Calculated properties

compound & space group & method & remark & enthalpy of mixing ΔH$_{mix}$ from the Amm2 end members TaW$_{2}$N$_{3}$ and TaW$_{2}$C$_{3}$ [meV/atom] \\
\hline
Ta2W4C3N3 & Cm & WC & doubtful: it includes the strain energy of another functional's geometry & -165.8 \\